- decomposition of surface-bound CH2C(O)CHC(CH2)O to surface-bound CH2C(O)CHC(CH)O and hydrogen adatom on Rh(111): RPBE//rev-vdW-DF2 activation barrier from the adsorbed reactant 0.99 eV
- reaction Ru(PhEt)* → Ru* + PhEt* on Ru(10-15), PhEt: ethylbenzene: rev-vdW-DF2 (remark: this method missed its lab check; the barrier may be too low, as DFT didn't follow the whole path) activation barrier from the adsorbed reactant 0.91 eV
- cyclo[C(CC)CCH(O)CHCHCH]_ads → cyclo[C(CC)CCH(O)CCHCH]_ads + H_ads at the molybdenum (111) surface: RPBE//rev-vdW-DF2 activation barrier from the adsorbed reactant 1.63 eV
- cyclo[CH(CH2CH3)CH2CH2CH2CH2]_ads → cyclo[C(CH2CH3)CH2CH2CH2CH2]_ads + H_ads at the iridium (111) surface: rev-vdW-DF2 (remark: this method missed its lab check; further bonds break past the saddle) activation barrier from the adsorbed reactant 0.71 eV, energy of the transition state relative to the gas-phase reactant -0.16 eV